## Nb3Os on InGaAs2(110)
r²SCAN with HSE06 band edges results
remark: this method failed its lab check
electron barrier: 0.00 eV